Compound; Symmetry; Theory; Formation enthalpy [eV atom⁻¹]; measured
Fr2RbBr3; P-3m1; r²SCAN+rVV10; -1.9; -
I-AuBr; I4₁/amd, no. 141; r²SCAN+rVV10; -0.1; AuBr (phase not stated): formation enthalpy -3.34 kcal/mol (298.15 K)
MgZnAl; Imma, no. 74; r2SCAN meta-GGA; -0.1; -
Hf4ZnInN2; P-6m2; r2SCAN meta-GGA; -1.1; -